Simulation summary

double perovskite Sr$_2$NdBiO$_6$(11-3) surface, terminated by O (out of 3 O), with 2 O (out of 3 O) and O beneath by r²SCAN (remark: 4f levels left out) -> E$_{SS}$ − E$_V$ (filled surface states) 0.89 eV, onset of empty surface states below the bulk CB edge 0.30 eV, isotropic part of the surface stress tensor (positive for tension) 0.1 N/m
tetragonal palladium(II) fluoride(100) surface, F-terminated, with Pd beneath by r²SCAN -> E$_{SS}$ − E$_V$ (filled surface states) 0.37 eV, onset of empty surface states below the bulk CB edge 0.52 eV, isotropic part of the surface stress tensor (positive for tension) 1.0 N/m
Re$_3$S$_4$Br(011) surface (P2$_1$/c), Br-terminated, with S beneath by r²SCAN -> E$_{SS}$ − E$_V$ (filled surface states) 0.38 eV, onset of empty surface states below the bulk CB edge 0.71 eV, isotropic part of the surface stress tensor (positive for tension) 0.0 N/m
ordered inverse spinel magnesium indium oxide(100) surface (P4$_1$22), terminated by half a layer of O, with half a layer of In, half a layer of O and MgIn$_3$O$_4$ beneath by r²SCAN -> E$_{SS}$ − E$_V$ (filled surface states) 0.96 eV, isotropic part of the surface stress tensor (positive for tension) -0.5 N/m